- free-standing HfO₂ slab (parent phase: polar orthorhombic Pca21, orientation: (001), cation layers: 6), P along c, 1×2 supercell, 2 × (OH⁻ on the P+ face, H⁺ on the P− face), 1 Ta_Hf and 1 N_O per 52 Å² cell, dopants in the surface cation layer of the P− face: PBEsol on r²SCAN+rVV10 geometries (remark: not checked against measurements; sensitive to the arrangement of H) change in the vacuum level difference across the slab relative to the undoped slab (positively polarised face minus negatively polarised face) -1.12 eV
- pre-reaction complex of the gas-phase protolysis Ti(CH₃)(NH₂)Cl₂ + NH₃ → Ti(CH₃)(NH₂)₂Cl + HCl, S = 0: ωB97X-D3(BJ) entropy change from the isolated reactants at 298 K and 1 bar -148.5 J/(mol K), Hirshfeld charge of the first reactant fragment -0.23 e
- clean GaAs(110) surface, surface As atom (bonded to 2 Ga and As; 1.0 Å above the adsorbate-free surface's top heavy atom) beside reacted SF6 (split into F3S (with no bond to the surface) and 3 × F (on Ga)), surface coverage 0.74 nm⁻²: r²SCAN+rVV10 (remark: other products may be lower) shortest As–Ga bond length 2.55 Å, largest bond length d(As–Ga) 2.62 Å, interatomic distance between bonded As atoms 2.61 Å
- Ga₂O₃ (amorphous), O atom (bonded to 3 Ga; 3.62 Å from the defect) at interstitial H (charge -1; as a hydroxyl; nearest metals Ga at 2.3 Å, Ga at 2.5 Å, Ga at 2.7 Å, Ga at 2.8 Å and Ga at 3.0 Å): r²SCAN (remark: such values missed their lab check; a learned potential made the glass; metals trap two of the electrons; includes a lasting rearrangement of the glass) C_Q (e²qQ/h) of ¹⁷O 5.82 MHz, asymmetry parameter of the nuclear quadrupole interaction 0.61
- Ru interstitial inside the layer of free-standing monolayer 2H-MoS₂: r²SCAN+rVV10+SOC (remark: the same atoms are lower as another defect; such values missed their lab check) (1+/0) thermodynamic transition level above the valence band edge 0.22 eV, (1+/0) thermodynamic transition level below the conduction band edge 1.51 eV, vacuum-aligned ε(+1/0) -5.90 eV, (0/1-) thermodynamic transition level above the valence band edge 2.31 eV, (0/1-) thermodynamic transition level below the conduction band edge -0.58 eV, vacuum-aligned ε(0/-1) -3.81 eV
- product complex of the gas-phase silylation Ti(N(CH3)2)2Cl2 + Si2H6 → Ti(N(CH3)2)(SiH3)Cl2 + SiH3N(CH3)2, S = 0: PBE0-D3(BJ)//ωB97X-D3(BJ) (remark: not checked against measurements) 298 K enthalpy referenced to the isolated reactants 22.5 kJ mol⁻¹
- amorphous In-Ga-Zn oxide (In:Ga:Zn = 4:1:1), In atom (bonded to 6 O at 2.13 to 2.35 Å) (the lower in coupling of 2 such), defect-free, quenched sample 5: LAK on r²SCAN geometries (remark: such values missed their lab check, which had only other elements; a learned potential made the glass; the sign means little, as η is near 1) quadrupole coupling constant C_Q of ¹¹⁵In 191 MHz
- pristine α-Al₂O₃(11̄02), ordered monolayer of the thiol C12H26S (R-SH → RS* + H*, R = dodecyl, H* on a surface anion), molecular coverage 4.11 nm⁻², 1 per periodic cell: rev-vdW-DF2 (remark: this kind of calculation missed its lab check; such tilts were far too large) cant angle of the chains from the surface normal 46 deg
- interstitially incorporated Ru in amorphous Ru₈₀P₂₀, initial guess: largest voids, structure relaxed, mean across sites: PBEsol on r²SCAN geometries (remark: not checked against measurements; a learned potential made the glass) solution energy referenced to bulk Ru 0.67 eV
- cleavage of the Si–N bond of the silicon nitride cluster model Si(NH₂)₂(OH)-NHSiH₃ by HF in aqueous solution, microsolvated by 4 extra waters, 1 mol/L etchant, associative route: B3LYP-D4/C-PCM (remark: this method missed its lab check; probably overstates the barrier, as another protonated group would leave first; ωB97M-V's Si-N barriers are far below those from measured etch rates) free energy rise between the two structures that determine the ωB97M-V barrier (25 °C) 54.1 kJ mol⁻¹
- adsorbed molybdenum cluster of 2 atoms on clean monoclinic WO₃(001), before reaction with the surface: HSE06+D3(BJ)//r²SCAN+rVV10 (remark: the same calculation in r2SCAN+rVV10 missed its lab check; may include a change of the surface itself; an atom lies within the surface) ΔE(upright or heaped − flat-lying) 0.07 eV
- amorphous 2:1:2 indium-gallium-zinc oxide, Ga atom (bonded to 5 O at 1.90 to 2.00 Å), defect-free, melt-quenched sample 6: r²SCAN with semicore states (remark: such values missed their lab check; a learned potential made the glass) NQCC C_Q for Ga-71 13.5 MHz